Calculated properties

With PBEsol on r2SCAN+rVV10 geometries, we obtain for Ga-doped anatase TiO2 with 4 Ga substituting for Ti and 2 oxygen vacancies per 8 formula units (stress-free P1 structure, lowest-energy arrangement identified, parent anatase axes, a ≤ b) (remark: not checked against measurements; the anatase cell is probably only metastable; the anatase cell is partly reconstructed) a site-averaged aa component of the O Born effective charge tensor of -2.28 e, an average Z*bb(O) of -2.40 e and a mean Born effective charge Z*cc of O of -2.55 e.

With PBEsol on r2SCAN+rVV10 geometries, we obtain for SrTiO3 crystallized in a perovskite lattice ((001) film at +2% biaxial strain, space group Ima2, pseudocubic axes a ≤ b) (remark: not checked against measurements) a site-averaged aa component of the O Born effective charge tensor of -2.92 e, an average Z*bb(O) of -2.92 e and a mean Born effective charge Z*cc of O of -3.20 e.

Calculations on a rutile TiO2 supercell (8 formula units) with 6 Sn substituting for Ti (SG Cm, 1 SQS cell, unstressed, ideal-rutile axes a ≤ b) with PBEsol on r2SCAN+rVV10 geometries (remark: not checked against measurements) yield a site-averaged aa component of the O Born effective charge tensor of -2.32 e, an average Z*bb(O) of -2.32 e and a mean Born effective charge Z*cc of O of -2.61 e.

Calculations on rutile-type TiO2 with 1 substitutional Mg on the Ti sublattice and 1 vacancy on the O sublattice per 8-formula-unit cell (film orientation: (110), biaxial strain: 0%, space group: Cm, configuration: lowest in energy found, axes: ideal rutile cell with a ≤ b) with PBEsol on r2SCAN+rVV10 geometries (remark: not checked against measurements; for one orientation of the dopants) yield a site-averaged aa component of the O Born effective charge tensor of -2.72 e, an average Z*bb(O) of -2.72 e and a mean Born effective charge Z*cc of O of -3.15 e.

With PBEsol on r2SCAN+rVV10 geometries, we obtain for rs-MgO (16-f.u. supercell, 12 Mg replaced with Be) (lowest-energy configuration found, zero stress, space group I4132, pseudocubic axes with a ≤ b ≤ c) (remark: not checked against measurements; the rock-salt cell is probably only metastable; the structure is a saddle, not a minimum) a site-averaged aa component of the O Born effective charge tensor of -2.15 e, an average Z*bb(O) of -2.15 e and a mean Born effective charge Z*cc of O of -2.15 e.

Calculations on TiO2 (anatase, 16 f.u.) with Al on 1 of the Ti sites and 1 Li in interstitial positions (stress-free C2 structure, lowest-energy arrangement identified, parent anatase axes, a ≤ b) with PBEsol on r2SCAN+rVV10 geometries (remark: not checked against measurements) yield a site-averaged aa component of the O Born effective charge tensor of -3.15 e, an average Z*bb(O) of -3.15 e, a mean Born effective charge Z*cc of O of -2.77 e, a site-averaged aa component of the Li Born effective charge tensor of 0.97 e, an average Z*bb(Li) of 0.97 e and a mean Born effective charge Z*cc of Li of 1.06 e.

Calculations on Te-doped anatase TiO2 (1 Te replacing Ti per 16 f.u.) (stress-free, space group C2, the ideal anatase cell's axes a ≤ b) with PBEsol on r2SCAN+rVV10 geometries (remark: not checked against measurements; functionals give different space groups) yield a site-averaged aa component of the O Born effective charge tensor of -3.30 e, an average Z*bb(O) of -3.30 e and a mean Born effective charge Z*cc of O of -2.91 e.

Calculations on rutile TiO2–GeO2 with (110) superlattice ordering (3 and 1 cation planes in turn, stress-free, space group Pmmm, the ideal rutile cell's axes a ≤ b) with PBEsol on r2SCAN+rVV10 geometries (remark: not checked against measurements) yield a site-averaged aa component of the O Born effective charge tensor of -2.82 e, an average Z*bb(O) of -2.82 e and a mean Born effective charge Z*cc of O of -3.43 e.

Calculations on rutile-type TiO2 with 4 substitutional Ta and 1 vacancy, both on the Ti sublattice, per 12 formula units (lowest-energy configuration found, zero stress, space group Pm, axes of the ideal rutile cell with a ≤ b) with PBEsol on r2SCAN+rVV10 geometries (remark: not checked against measurements; the rutile cell can't hold a distortion that may lower it) yield a site-averaged aa component of the O Born effective charge tensor of -3.01 e, an average Z*bb(O) of -3.02 e and a mean Born effective charge Z*cc of O of -3.21 e.

Calculations on BaTiO3 crystallized in a perovskite lattice ((111) film at +2% biaxial strain, space group Cm, pseudocubic axes a ≤ b ≤ c) with PBEsol on r2SCAN+rVV10 geometries (remark: not checked against measurements) yield a site-averaged aa component of the O Born effective charge tensor of -2.87 e, an average Z*bb(O) of -2.84 e and a mean Born effective charge Z*cc of O of -2.84 e.

Calculations on a rutile TiO2 supercell (8 formula units) with 1 Hf substituting for Ti ((101) epi layer, fully strained to SnO2, sp. gr. P1, a, b, c directions of the ideal rutile cell) with PBEsol on r2SCAN+rVV10 geometries (remark: not checked against measurements; for one orientation of the dopants) yield a site-averaged aa component of the O Born effective charge tensor of -2.72 e, an average Z*bb(O) of -2.71 e and a mean Born effective charge Z*cc of O of -3.61 e.

Calculations on (La, Sc) co-substituted perovskite CaTiO3 (2 La on Ca sites and 2 Sc on Ti sites per 8 formula units) (stress-free P1 structure, one SQS configuration, axes of the pseudocubic cell with a ≤ b ≤ c) with PBEsol on r2SCAN+rVV10 geometries (remark: not checked against measurements) yield a site-averaged aa component of the O Born effective charge tensor of -2.94 e, an average Z*bb(O) of -2.93 e and a mean Born effective charge Z*cc of O of -2.88 e.

Calculations on rutile TiO2 with 2 Al for Ti and 1 O vacancy in 8 formula units (lowest arrangement found, (110) film at -2% biaxial strain, space group Cm, the ideal rutile cell's axes a ≤ b) with PBEsol on r2SCAN+rVV10 geometries (remark: not checked against measurements) yield a site-averaged aa component of the O Born effective charge tensor of -2.48 e, an average Z*bb(O) of -2.48 e and a mean Born effective charge Z*cc of O of -2.97 e.

With PBEsol on r2SCAN+rVV10 geometries, we obtain for (Y, Al) co-substituted perovskite CaTiO3 (4 Y on Ca sites and 4 Al on Ti sites per 8 formula units) (stress-free P1 structure, one SQS configuration, axes of the pseudocubic cell with a ≤ b ≤ c) (remark: not checked against measurements) a site-averaged aa component of the O Born effective charge tensor of -2.59 e, an average Z*bb(O) of -2.62 e and a mean Born effective charge Z*cc of O of -2.59 e.

Calculations on rutile-type TiO2 with 2 substitutional Nd on the Ti sublattice and 1 vacancy on the O sublattice per 16-formula-unit cell (lowest-energy configuration in the search, zero-stress geometry, symmetry P1, a ≤ b along the parent rutile axes) with PBEsol on r2SCAN+rVV10 geometries (remark: not checked against measurements; the rutile cell is partly reconstructed; the rutile cell can't hold a distortion that may lower it) yield a site-averaged aa component of the O Born effective charge tensor of -2.73 e, an average Z*bb(O) of -2.78 e and a mean Born effective charge Z*cc of O of -3.25 e.

Calculations on rutile TiO2 with 1 Ca for Ti and 2 F for O in 8 formula units (lowest arrangement found, stress-free, space group P1, the ideal rutile cell's axes a ≤ b) with PBEsol on r2SCAN+rVV10 geometries (remark: not checked against measurements) yield a site-averaged aa component of the O Born effective charge tensor of -2.80 e, an average Z*bb(O) of -2.71 e, a mean Born effective charge Z*cc of O of -3.27 e, a site-averaged aa component of the F Born effective charge tensor of -1.51 e, an average Z*bb(F) of -1.58 e and a mean Born effective charge Z*cc of F of -1.75 e.

With PBEsol on r2SCAN+rVV10 geometries, we obtain for rutile TiO2 with 1 Zr for Ti in 8 formula units ((101) film clamped to the lattice of MoO2, space group P1, the ideal rutile cell's axes) (remark: not checked against measurements; for one orientation of the dopants) a site-averaged aa component of the O Born effective charge tensor of -2.67 e, an average Z*bb(O) of -2.83 e and a mean Born effective charge Z*cc of O of -3.64 e.

With PBEsol on r2SCAN+rVV10 geometries, we obtain for LaGaO3 crystallized in a perovskite lattice (SG Pnma, σij = 0, pseudocubic a ≤ b ≤ c) (remark: not checked against measurements) a site-averaged aa component of the O Born effective charge tensor of -2.50 e, an average Z*bb(O) of -2.58 e and a mean Born effective charge Z*cc of O of -2.58 e.

Calculations on a (001) superlattice of anatase TiO2 and SnO2 (1 and 1 cation planes in turn, stress-free, space group I-4m2, the ideal anatase cell's axes a ≤ b) with PBEsol on r2SCAN+rVV10 geometries (remark: not checked against measurements) yield a site-averaged aa component of the O Born effective charge tensor of -2.62 e, an average Z*bb(O) of -2.62 e and a mean Born effective charge Z*cc of O of -2.43 e.

With PBEsol on r2SCAN+rVV10 geometries, we obtain for vanadium- and nitrogen-doped TiO2 anatase (1 V in place of titanium and 1 N in place of oxygen in 8 formula units) (lowest-energy configuration found, zero stress, space group Cm, ideal anatase axes with a ≤ b) (remark: not checked against measurements) a site-averaged aa component of the O Born effective charge tensor of -3.44 e, an average Z*bb(O) of -2.91 e, a mean Born effective charge Z*cc of O of -2.90 e, a site-averaged aa component of the N Born effective charge tensor of -0.98 e, an average Z*bb(N) of -4.93 e and a mean Born effective charge Z*cc of N of -2.19 e.

With PBEsol on r2SCAN+rVV10 geometries, we obtain for a rutile TiO2 supercell (8 formula units) with 2 Ge substituting for Ti (SG Cm, 1 SQS cell, unstressed, ideal-rutile axes a ≤ b) (remark: not checked against measurements) a site-averaged aa component of the O Born effective charge tensor of -2.88 e, an average Z*bb(O) of -2.88 e and a mean Born effective charge Z*cc of O of -3.36 e.

Calculations on Sn-doped anatase TiO2 (1 Sn replacing Ti per 8 f.u.) ((101) film at -2% biaxial strain, space group Cm, the ideal anatase cell's axes) with PBEsol on r2SCAN+rVV10 geometries (remark: not checked against measurements) yield a site-averaged aa component of the O Born effective charge tensor of -2.98 e, an average Z*bb(O) of -3.15 e and a mean Born effective charge Z*cc of O of -2.68 e.

With PBEsol on r2SCAN+rVV10 geometries, we obtain for perovskite CaHfO3 ((111) film at 0% biaxial strain, space group P21/c, pseudocubic axes a ≤ b ≤ c) (remark: not checked against measurements) a site-averaged aa component of the O Born effective charge tensor of -2.64 e, an average Z*bb(O) of -2.69 e and a mean Born effective charge Z*cc of O of -2.69 e.

Calculations on rutile-type TiO2 with 2 substitutional Ga on the Ti sublattice and 1 vacancy on the O sublattice per 8-formula-unit cell (most stable configuration found, (110)-oriented film coherently strained on SnO2, P1 symmetry, ideal rutile axes with a ≤ b) with PBEsol on r2SCAN+rVV10 geometries (remark: not checked against measurements; for one orientation of the dopants) yield a site-averaged aa component of the O Born effective charge tensor of -2.53 e, an average Z*bb(O) of -2.60 e and a mean Born effective charge Z*cc of O of -2.84 e.

With PBEsol on r2SCAN+rVV10 geometries, we obtain for perovskite PrAlO3 (stress-free, space group R-3c, pseudocubic axes a ≤ b ≤ c) (remark: not checked against measurements) a site-averaged aa component of the O Born effective charge tensor of -2.41 e, an average Z*bb(O) of -2.41 e and a mean Born effective charge Z*cc of O of -2.41 e.

With PBEsol on r2SCAN+rVV10 geometries, we obtain for a perovskite BaTiO3 supercell of 8 formula units with 1 Ti replaced by Mg and another 2 by Ta (lowest-energy configuration found, zero stress, space group Cm, pseudocubic axes with a ≤ b ≤ c) (remark: not checked against measurements) a site-averaged aa component of the O Born effective charge tensor of -2.92 e, an average Z*bb(O) of -2.88 e and a mean Born effective charge Z*cc of O of -2.88 e.

With PBEsol on r2SCAN+rVV10 geometries, we obtain for rutile-type TiO2 with 2 substitutional Al on the Ti sublattice and 1 vacancy on the O sublattice per 16-formula-unit cell (most stable configuration found, (110)-oriented film at 50% of the strain needed to lattice-match RuO2, Cm symmetry, axes of the ideal rutile cell (a ≤ b)) (remark: not checked against measurements; the rutile cell can't hold a distortion that may lower it; for one orientation of the dopants) a site-averaged aa component of the O Born effective charge tensor of -2.77 e, an average Z*bb(O) of -2.77 e and a mean Born effective charge Z*cc of O of -3.30 e.

Calculations on an anatase-type TiO2–SiO2 superlattice with (001) stacking (repeated bilayers of 2 and 2 cation planes, free of stress, P21/m symmetry, axes follow the ideal anatase cell, labeled so that a ≤ b) with PBEsol on r2SCAN+rVV10 geometries (remark: not checked against measurements) yield a site-averaged aa component of the O Born effective charge tensor of -2.43 e, an average Z*bb(O) of -2.32 e and a mean Born effective charge Z*cc of O of -2.10 e.

Calculations on rutile-type TiO2 with 2 substitutional Al on the Ti sublattice and 1 vacancy on the O sublattice per 16-formula-unit cell (lowest arrangement found, (110) film at -1% biaxial strain, space group Fmm2, the ideal rutile cell's axes a ≤ b) with PBEsol on r2SCAN+rVV10 geometries (remark: not checked against measurements; the rutile cell can't hold a distortion that may lower it; for one orientation of the dopants) yield a site-averaged aa component of the O Born effective charge tensor of -2.71 e, an average Z*bb(O) of -2.71 e and a mean Born effective charge Z*cc of O of -3.41 e.

Calculations on a rutile TiO2 supercell (8 formula units) with 1 Ge substituting for Ti (fully strained epitaxial (110) film on MoO2, monoclinic Cm phase, ideal rutile axes, a ≤ b) with PBEsol on r2SCAN+rVV10 geometries (remark: not checked against measurements; for one orientation of the dopants) yield a site-averaged aa component of the O Born effective charge tensor of -2.60 e, an average Z*bb(O) of -2.60 e and a mean Born effective charge Z*cc of O of -3.46 e.

Calculations on anatase TiO2 with 1 Be for Ti and 1 O vacancy in 8 formula units (lowest arrangement found, stress-free, space group P1, the ideal anatase cell's axes a ≤ b) with PBEsol on r2SCAN+rVV10 geometries (remark: not checked against measurements) yield a site-averaged aa component of the O Born effective charge tensor of -2.85 e, an average Z*bb(O) of -2.50 e and a mean Born effective charge Z*cc of O of -2.60 e.

Calculations on a rutile TiO2 supercell (8 formula units) with 1 Zr substituting for Ti ((110)-oriented film, pseudomorphic on IrO2, P1 symmetry, axes of the ideal rutile cell with a ≤ b) with PBEsol on r2SCAN+rVV10 geometries (remark: not checked against measurements; for one orientation of the dopants) yield a site-averaged aa component of the O Born effective charge tensor of -3.16 e, an average Z*bb(O) of -3.16 e and a mean Born effective charge Z*cc of O of -3.41 e.